[AM05] NiPd2CuSn4 in C2/m: computed band gap = 0.00 eV
[GW (G0W0@HSE06)] rhombohedral ordered Zn0.25Hg0.75S in #160: computed band gap = 0.88 eV
[r2SCAN+D3(BJ)] rhombohedral VHf2S6 in #148, at 2 GPa: computed band gap = 0.00 eV
[HSE06] tetragonal RuCa2O4 in #139: computed band gap = 0.00 eV